Simulation summary

| Compound | Case | Theory | Remark | Metal-ion effective charge averaged over its polar off-centering [e] |
|---|---|---|---|---|
| an SnS-type monolayer of Pb2STe (Pb and S above, Pb and Te below) | relaxed from a polar start | r2SCAN+rVV10 | not checked against measurements; another form is lower than the polar one | 4.0 |